Task: estimate the PBEsol result for the point defect Cr_{i} in cubic BN (uncharged) (remark: from a small supercell, whose images affect the defect strongly; rough, as a distortion around the defect is nearly unstable).
Answer: stretching force constant between Cr and N (the 6th nearest N) 15.6 eV/Å²